crystal & case & method & remark & core-level As 3d5/2 binding-energy shift (relative to the substrate's own line) [eV] \\
\hline
clean GaAs(110) & surface As atom (bonded to 3 Ga, and to Mo of the adsorbate; 0.3 Å below the adsorbate-free surface's top heavy atom) beside intact adsorbed MoO2Cl2, areal coverage of 0.74 per square nanometer & PBEsol ΔSCF on r2SCAN+rVV10 geometries & its lab check passed, but had no case like this & 0.24 \\